{"formula": "NaMg₉Al₃", "sg": "C2/m, no. 12", "xc": "Meep, on r2SCAN", "WGP extinction ratio at 365 nm [dB]": 22.5, "wire-grid polarizer transmittance at 365 nm [%]": 80}
{"formula": "BaTiSe₃ (barium titanium selenide)", "sg": "P6₃/mmc, no. 194", "xc": "Meep, on r2SCAN+rVV10", "WGP extinction ratio at 365 nm [dB]": 19.0, "wire-grid polarizer transmittance at 365 nm [%]": 69}
{"formula": "cubic perovskite BaNbO₃", "xc": "Meep, on r2SCAN", "WGP extinction ratio at 365 nm [dB]": 0.7, "wire-grid polarizer transmittance at 365 nm [%]": 92}
{"formula": "spinel zinc gallate", "sg": "Fd3̄m, no. 227", "xc": "Meep, on r2SCAN with the gap of HSE06", "WGP extinction ratio at 365 nm [dB]": 0.0, "wire-grid polarizer transmittance at 365 nm [%]": 96}